Computed values

YGaGe [Cc] by r2SCAN meta-GGA → Y 4d partial density of states at the Fermi level per eV per Y atom 0.15, Ga 4s partial density of states at the Fermi level per eV per Ga atom 0.026, Ga 4p partial density of states at the Fermi level per eV per Ga atom 0.058, Ge 4s partial density of states at the Fermi level per eV per Ge atom 0.023, Ge 4p partial density of states at the Fermi level per eV per Ge atom 0.047